Calculated properties

| Formula | Symmetry | System | Functional | r2SCAN molecular adsorption energy of CH₄ [eV] |
|---|---|---|---|---|
| CaZn₂AlSi(112) | I4mm | - | DFT-r2SCAN | -0.11 |
| YMgAu(112̄0) | P6̄2m | - | DFT-r2SCAN | -0.13 |
| Ca₅Al₂Sb₆(041) | Pbam | - | DFT-r2SCAN | -0.21 |
| MgZr₃N₄(100) | I4/mmm | - | DFT-r2SCAN | -0.12 |
| Ta₂MoIr(100) | P4₂/mmc | - | DFT-r2SCAN | -0.16 |
| Ba₂MoN₃(010) | Cmce | - | DFT-r2SCAN | -0.16 |
| Pt₃Ge(101) | I4/mcm | - | DFT-r2SCAN | -0.08 |
| Dy2Pt3Si5 | Ibam | (101) surface | DFT-r2SCAN | -0.24 |
| Co₃Pd₄(112) | C2/m | - | DFT-r2SCAN | -0.10 |
| As₂TeSe₂(010) | P2₁/c | - | DFT-r2SCAN | -0.08 |
| LiAcN(110) | P4/nmm | - | DFT-r2SCAN | -0.12 |
| fergusonite gadolinium orthoniobate(010) | - | - | DFT-r2SCAN | -0.12 |
| Cu₄BiP₁₀(0001) | R3m | - | DFT-r2SCAN | -0.10 |
| Dy₃Cu₂Ga₃(010) | Cmcm | - | DFT-r2SCAN | -0.21 |
| YbCuAl₂(0001) | R3̄m | - | DFT-r2SCAN | -0.21 |
| Ga2Te5 | I4/m | (100) surface | DFT-r2SCAN | -0.09 |
| In₅SnSb₃Te(031̄) | P1 | - | DFT-r2SCAN | -0.10 |
| Nb₃Bi(100) | Pm3̄n | - | DFT-r2SCAN | -0.18 |
| Ta6Ni7 | R-3m | (0001) surface | DFT-r2SCAN | -0.33 |
| lacunar spinel GaMo₄S₈(110) | F4̄3m | - | DFT-r2SCAN | -0.13 |
| Sc6Pd7Al16 | Fm-3m | (111) surface | DFT-r2SCAN | -0.21 |
| PrAuGa₂(022̄1) | R3̄m | - | DFT-r2SCAN | -0.29 |
| NaRuAs(100) | P4/nmm | - | DFT-r2SCAN | -0.09 |
| chalcopyrite AISe(110) | - | - | DFT-r2SCAN | -0.12 |
| double perovskite barium nickel tungstate(111) | - | - | DFT-r2SCAN | -0.13 |
| Ba₂GeTe₂Se₂(101̄) | P2₁/m | - | DFT-r2SCAN | -0.15 |
| TbNiGe₃(131) | Cmmm | - | DFT-r2SCAN | -0.21 |
| SrCd₄Sn₂(211) | P4₂/mnm | - | DFT-r2SCAN | -0.17 |
| Er3Cu3Sb4 | I-43d | (110) surface | DFT-r2SCAN | -0.38 |
| MgHf₃N₄(100) | I4/mmm | - | DFT-r2SCAN | -0.12 |
| Hf₂Al₄C₅(0001) | R3̄m | - | DFT-r2SCAN | -0.06 |
| alpha-dicobalt silicate(100) | - | - | DFT-r2SCAN | -0.31 |